(010) TiVO4 surface in Cmmm, film thickness 9.8 Å; PBEsol; mean distance to the closest neighbouring atom: 1.875 Å; separation of the film's two opposite outermost atomic planes: 8.871 Å; shortest nearest-neighbor distance: 1.782 Å
Cr2Si2TeS5, 2D sheet; PBE (remark: not the ground state); mean distance to the closest neighbouring atom: 2.255 Å; out-of-plane distance between the outermost atoms: 3.457 Å; cell parameter a: 6.116 Å; b: 10.46 Å; mean interatomic distance between tellurium and its 3 nearest neighbouring atoms: 2.692 Å; mean interatomic distance between sulfur and its 3 nearest neighbouring atoms: 2.365 Å
TaNbP4 in Cm, (010) surface, 8.1 Å film; PBEsol; mean distance to the closest neighbouring atom: 2.395 Å; separation of the film's two opposite outermost atomic planes: 6.559 Å; shortest nearest-neighbor distance: 2.166 Å
(010) PdNiSi2 surface in P21/m, film thickness 10.2 Å; PBEsol; mean distance to the closest neighbouring atom: 2.291 Å; separation of the film's two opposite outermost atomic planes: 8.331 Å; shortest nearest-neighbor distance: 2.204 Å
(001) tantalum metal surface in Im-3m, film thickness 16.4 Å; PBEsol; mean distance to the closest neighbouring atom: 2.800 Å; separation of the film's two opposite outermost atomic planes: 14.50 Å; shortest nearest-neighbor distance: 2.738 Å
(100) InAl2As2Sb surface in Imm2, film thickness 8.4 Å; PBEsol; mean distance to the closest neighbouring atom: 2.510 Å; separation of the film's two opposite outermost atomic planes: 7.202 Å; shortest nearest-neighbor distance: 2.430 Å
CaMg2, (10-10)-cut slab, thickness ≈ 11 Å, Y substituted for the outermost Ca; PBEsol; mean distance to the closest neighbouring atom: 3.168 Å; out-of-plane distance between the outermost atoms: 9.111 Å; shortest interatomic distance between a substituted site and the remainder of the film: 3.304 Å
(110) Cu2InAl3 surface in Fmm2, film thickness 4.3 Å; PBEsol; mean distance to the closest neighbouring atom: 2.513 Å; separation of the film's two opposite outermost atomic planes: 3.327 Å; shortest nearest-neighbor distance: 2.432 Å
MnTiSe3 in R3m, sheet, 3 layers; rev-vdW-DF2 (remark: not the ground state); mean distance to the closest neighbouring atom: 2.536 Å; out-of-plane distance between the outermost atoms: 24.86 Å; average interlayer distance d: 9.266 Å
YScCl2 in P2/m, 2D sheet, number of layers: 2; PBE+D3(BJ); mean distance to the closest neighbouring atom: 2.595 Å; out-of-plane distance between the outermost atoms: 15.35 Å; average interlayer distance d: 9.183 Å
(110) TiTaO4 surface in I41md, film thickness 9.5 Å; PBE; mean distance to the closest neighbouring atom: 1.936 Å; separation of the film's two opposite outermost atomic planes: 9.168 Å; shortest nearest-neighbor distance: 1.874 Å
PbBi in Fm-3m, (001) surface, 16.0 Å film; PBEsol; mean distance to the closest neighbouring atom: 3.140 Å; separation of the film's two opposite outermost atomic planes: 13.28 Å; shortest nearest-neighbor distance: 3.060 Å
(0001) chromium disilicide surface in P6422, film thickness 8.4 Å; r²SCAN; mean distance to the closest neighbouring atom: 2.387 Å; separation of the film's two opposite outermost atomic planes: 6.406 Å; shortest nearest-neighbor distance: 2.333 Å
(110) CuInAl surface in F-43m, film thickness 6.5 Å; PBE; mean distance to the closest neighbouring atom: 2.630 Å; separation of the film's two opposite outermost atomic planes: 4.715 Å; shortest nearest-neighbor distance: 2.598 Å
(11-20) CdHgSTe surface in R3m, film thickness 6.7 Å; PBE; mean distance to the closest neighbouring atom: 2.601 Å; separation of the film's two opposite outermost atomic planes: 5.083 Å; shortest nearest-neighbor distance: 2.491 Å
Mo2WSeS5, sheet; PBEsol; mean distance to the closest neighbouring atom: 2.406 Å; out-of-plane distance between the outermost atoms: 3.282 Å; cell parameter a: 5.477 Å; b: 9.486 Å; mean interatomic distance between molybdenum and its 6 nearest neighbouring atoms: 2.415 Å; mean interatomic distance between tungsten and its 6 nearest neighbouring atoms: 2.415 Å